Computed values

Q: What does PBEsol on HSE06 geometries give for S on O's site in monoclinic HfO2 [P21/c] (charge +3, spin 1/2, on the O site with 3 Hf at a mean 2.08 Å, about C1 symmetry, nucleus: S with 2 O at 1.70 to 1.98 Å and 3 Hf at 2.49 to 2.84 Å, part of the defect and with the most spin) (remark: this charge is never the stable one; the sign means little, as η is near 1)?
A: The quadrupole coupling constant (QCC) eQV_zz/h for sulfur-33 is -47.3 MHz.